Relaxed structures from a DFT study of the gas-phase reaction Mo(CO)5 + B(OH)(OSiH3)2 → MoH(OB(OSiH3)2)(CO)5; second reactant: a molecular model of boron's hydroxyl, surface modeled: silica

They can include metastable forms and fragments. Learned potentials proposed many of the starting structures.

A free molecule (1 B, 5 C, 7 H, 1 Mo, 8 O and 2 Si atoms, singlet), relaxed in ωB97X-D3(BJ):
24
pbc="F F F"
Mo 0.503 0.818 -1.622
C 1.713 -0.695 -2.421
O 2.368 -1.518 -2.842
C -1.315 -0.15 -2.01
O -2.295 -0.664 -2.252
C 2.333 1.618 -0.972
O 3.327 2.022 -0.611
C -0.724 2.159 -0.573
O -1.39 2.897 -0.029
C 0.578 2.303 -2.914
O 0.627 3.187 -3.654
H 0.248 0.786 -3.311
O 0.687 -0.263 0.16
B -0.262 -0.583 1.04
O -1.592 -0.203 0.878
Si -2.828 -0.558 1.919
H -3.022 -2.024 2.04
H -2.583 0.029 3.26
H -4.048 0.052 1.332
O 0.034 -1.323 2.178
Si 1.569 -1.845 2.508
H 2.506 -0.702 2.658
H 1.496 -2.586 3.791
H 2.067 -2.757 1.447
